PBEsol run on Li3CoO4 (Cmmm) (remark: not the ground state) finished: polycrystalline shear modulus in the Voigt-Reuss-Hill approximation = 67.71 GPa, Young's modulus (Voigt–Reuss–Hill average) = 168.2 GPa, maximum site-projected spin moment = 1.127 Bohr magnetons, νH = 0.242, longitudinal acoustic velocity (polycrystalline average) = 7.269 km/s, polycrystalline transverse sound velocity = 4.239 km/s
SevenNet-0 (machine-learned potential) run on SnPb3O6 (R3) finished: polycrystalline shear modulus in the Voigt-Reuss-Hill approximation = 12.80 GPa, Young's modulus (Voigt–Reuss–Hill average) = 33.95 GPa, highest Gamma-point phonon wavenumber of the calculated cell = 491.5 cm⁻¹, νH = 0.326, longitudinal acoustic velocity (polycrystalline average) = 2.598 km/s, polycrystalline transverse sound velocity = 1.320 km/s
Stillinger-Weber (force field) run on Cd3Hg2STe4 (Imm2) finished: polycrystalline shear modulus in the Voigt-Reuss-Hill approximation = 19.69 GPa, Young's modulus (Voigt–Reuss–Hill average) = 51.64 GPa, νH = 0.311, longitudinal acoustic velocity (polycrystalline average) = 3.282 km/s, polycrystalline transverse sound velocity = 1.718 km/s, Debye characteristic temperature from elastic data = 180.4 K
MACE-MPA-0 (machine-learned potential) run on HfZrO (P3m1) finished: polycrystalline shear modulus in the Voigt-Reuss-Hill approximation = 71.28 GPa, Young's modulus (Voigt–Reuss–Hill average) = 188.6 GPa, second-order elastic constant C11 = 287.2 GPa, second-order elastic constant C12 = 135.1 GPa, second-order elastic constant C13 = 127.1 GPa, second-order elastic constant C33 = 248.8 GPa
PET-OMat-S (machine-learned potential) run on MgY2Ag (P4mm) finished: polycrystalline shear modulus in the Voigt-Reuss-Hill approximation = 20.80 GPa, Young's modulus (Voigt–Reuss–Hill average) = 54.08 GPa, second-order elastic constant C11 = 68.65 GPa, second-order elastic constant C12 = 33.00 GPa, second-order elastic constant C13 = 38.17 GPa, second-order elastic constant C33 = 51.85 GPa
PET-OMat-S (machine-learned potential) run on MgHgCd2Te4 (Cm) finished: polycrystalline shear modulus in the Voigt-Reuss-Hill approximation = 12.82 GPa, Young's modulus (Voigt–Reuss–Hill average) = 34.09 GPa, highest Gamma-point phonon wavenumber of the calculated cell = 237.9 cm⁻¹, νH = 0.330, longitudinal acoustic velocity (polycrystalline average) = 3.020 km/s, polycrystalline transverse sound velocity = 1.522 km/s
PET-OMAD-S (machine-learned potential) run on RuPdInGa (Pmmm) finished: polycrystalline shear modulus in the Voigt-Reuss-Hill approximation = 65.42 GPa, Young's modulus (Voigt–Reuss–Hill average) = 173.3 GPa, νH = 0.325, longitudinal acoustic velocity (polycrystalline average) = 4.853 km/s, polycrystalline transverse sound velocity = 2.474 km/s, Debye characteristic temperature from elastic data = 333.0 K
PET-OMAD-S (machine-learned potential) run on Rb4H3I (Pm-3m) finished: polycrystalline shear modulus in the Voigt-Reuss-Hill approximation = 8.32 GPa, Young's modulus (Voigt–Reuss–Hill average) = 20.88 GPa, highest Gamma-point phonon wavenumber of the calculated cell = 422.5 cm⁻¹, νH = 0.255, longitudinal acoustic velocity (polycrystalline average) = 3.087 km/s, polycrystalline transverse sound velocity = 1.769 km/s